First-principles data

At the LC-ωPBE-D3(BJ)/SMD//B3LYP-D4 level, In-O bond breaking by OH⁻(aq) in In2O3 modeled as an InF2(H2O)-OIn(OH)2(H2O) cluster (3 more waters included explicitly, 1 mol dm⁻³ etchant, proceeds by hydrolysis) (remark: this method missed its lab check; the change with temperature is unreliable; the metal has fewer neighbors than in many solids, so may react far more easily than its film; the metal may hold too few waters; ωB97M-V's barriers on metals are below measured ones; forms with a further bridge, which can be much lower, were left out) shows a common logarithm of the transition-state theory (TST) rate per bond per second in 1 molar etchant at 80 °C of 8.4. According to r²SCAN with semicore states, an O atom (bonded to 2 Ga and 1 Zn at 1.83 to 2.01 Å) in amorphous oxide of Ga and Zn in the atomic ratio 5:1 (sample 8, generated by quenching, no defect introduced) (remark: such values missed their lab check; a learned potential made the glass) has a ¹⁷O quadrupolar coupling constant C_Q of 2.99 MHz. According to rev-vdW-DF2, the reaction HCHO* → HCO* + H* on Mo(110) precovered with 10.7 O per nm² (1.12 nm² cell) (remark: the layer has a lower arrangement that the search missed) has a stretched C-H bond length in the TS geometry (bond breaking) of 1.55 Å, a ν‡ (magnitude of the imaginary frequency, fixed slab) of 852 1/cm, a net QTAIM charge on the adsorbate in the transition state of -0.81 e and a ZPE difference between transition state and initial state of -0.13 eV. At the RPBE level, silver at the coincidence boundary joining the (110) planes of molybdenum and body-centred cubic tantalum (1 solute per 0.63 nm², 9:8 surface unit cell match, twist angle 19.5°, Ta strain 1.1% and 1.1%) (remark: the same calculation in r2SCAN missed its lab check; an idealized interface, with no sites tried inside the Ta; an atom of the conductor has entered the other material) shows a Rice-Wang change in work of separation per solute atom, solute on the Mo fracture surface (negative if embrittling) of -2.52 eV. According to LDA, wz-GaN:Li,Si with 12.5% Li and 25% Si as percentages of all cation sites (zero stress, one Ga30Si12Li6N48 SQS supercell, coherent switching path through the planar layered-hexagonal structure) (remark: not checked against measurements) has a switching barrier Eb of 390.2 meV per formula unit, an energy difference between the reversed and initial states at fixed dopant positions of 0.0 meV per formula unit and a c-axis spontaneous polarization, half the polarization change on switching of 142.2 μC cm⁻². At the RPBE ΔSCF on r²SCAN+rVV10 geometries level, a C atom (bonded to N and 3 C) of intact adsorbed Ta(NtBu)(NEt2)3 on bare Ir(111) (coverage 0.63 per nm²) (remark: not checked against measurements) shows a core-level C 1s binding-energy shift (relative to C bonded to N and 3 C in gaseous Ta(NtBu)(NEt2)3, after adding the adsorbate-free surface's work function) of 0.41 eV. According to rev-vdW-DF2, the band of the Si-O stretch of OH bonded to Si (mixed with the bend of OH bonded to Si; motion of the slab's own bonds; 10 modes per cell) at the reacting site before the step O-H* + RuCpEt(CO)2 → O-Ru(C5H5)(CO)2* + C2H6 on α-cristobalite SiO2(101) with 4.9 single silanols per nm² (1.6 nm² cell) has an average length of the bonds undergoing the stretching vibration of 1.645 Å. According to r2SCAN, Al on La's site next to N on O's site in hexagonal La2O3 (space group P-3m1) (charge +2, at a 4-fold site of O, C1 symmetry, local vibrational mode: the 4th highest of 5) (remark: its lab check passed, but had no case like this) has a vibrational frequency in the harmonic approximation of 648 1/cm.